{"formula": "H interstitial in amorphous In-Ti-O (In:Ti = 5:1)", "case": "O–(1 In, 2 Ti) sites, mean value", "xc": "r2SCAN", "remark": "a learned potential made the glass; not checked against measurements", "relative site energy versus the average O site (q = +1) [eV]": 0.19}
{"formula": "interstitial H in amorphous In-Ga-Sn-Zn oxide (In:Ga:Sn:Zn = 2:1:1:2)", "case": "averaged over O sites coordinated by 1 In, 2 Ga and 1 Zn", "xc": "r2SCAN", "remark": "a learned potential made the glass; not checked against measurements", "relative site energy versus the average O site (q = +1) [eV]": 0.19}